{"formula": "ThMgCd4", "sg": "P6/mmm", "xc": "r²SCAN", "mean atomic volume [Å³/atom]": 23.9}
{"formula": "Hf3SiO8", "sg": "I-42m, No. 121", "case": "(001) facet", "xc": "r²SCAN", "γ_surf [J/m²]": 1.43}
{"formula": "NdNiSiN", "sg": "P4/nmm, No. 129", "xc": "GGA-PBEsol", "B_0 [GPa]": 158}
{"formula": "MgHgTe2", "sg": "I-42d", "xc": "r²SCAN", "ion-clamped dielectric constant (r²SCAN)": 7.68}
{"formula": "B1 BaTe", "xc": "phonons at Γ and the response to a field (r²SCAN)", "ε_s (AMSET input)": 11.5, "effective POP energy [meV]": 17}
{"formula": "arsenopyrite-type RhP2", "xc": "HSE", "HSE06 hole DOS mass [m_0]": 0.98, "valence band complexity factor N_v*K* from HSE06": 4.5, "HSE06 hole effective mass along the lightest direction [m_0]": 0.27, "HSE06 hole effective mass along the heaviest direction [m_0]": 0.79, "HSE06 minimum direct VB1–VB2 splitting near the VBM [eV]": 0.02, "assured HSE06 complexity factor for holes": 2.3}
{"formula": "Sc2CdC", "sg": "P63/mmc", "xc": "r²SCAN", "mean atomic volume [Å³/atom]": 18.4}
{"formula": "Sr3Hf2O7", "sg": "Ccce, No. 68", "xc": "HSE", "calculated smallest valence-to-conduction band separation at the same k-point [eV]": 5.73, "calculated E_g^SOC [eV]": 5.69}